Crystal & Case & Theory & Remark & Result \\
\hline
ScAl3 (100) grown on CaTe (100) & - & r2SCAN+rVV10 & this method failed a lab check: work of separation & W_sep 0.61 J/m^2 \\
substitutional B on the Si site at the C54-TiSi2(311)/Si(111) interface & 0.43×10¹⁴ atoms/cm² & r²SCAN & another sort of site lies lower; a nearly equal site gives another shift; an idealized interface; this method failed its lab check & dopant-induced shift of the electron Schottky barrier 0.04 eV \\
Te (10-10) on SnO2 (101) & - & r2SCAN+rVV10 with HSE06 band edges & - & VBM of Te relative to SnO2 2.81 eV; CBM of Te relative to SnO2 0.37 eV \\
Ta3B2 (111) grown on HgCdO2 (11-1) & - & r2SCAN+rVV10 & - & smallest cross-interface atomic separation 1.82 Å; dipole potential step across the interface 0.18 eV \\